At the HSEsol level, the (100) surface of monoclinic RbCrCl₃ [C2/c] (12.0 Å thick layer) (remark: not the ground state) shows a magnetization M of 0.8 μB per atom.

According to DFT (r2SCAN), the (112̄0) surface of trigonal FeCo₃Ni₂ [P3m1] (6.1 Å thick layer) has a magnetization M of 1.7 μB per atom.

At the DFT (PBEsol) level, the (100) surface of Fe2B [I4/mcm] (7.5 Å film) shows a magnetization M of 1.3 μB per atom.

At the DFT (PBEsol) level, the (100) surface of tetragonal GdPt₂Ge₂ [P4/nmm] (6.4 Å thick layer) shows a magnetization M of 1.4 μB per atom.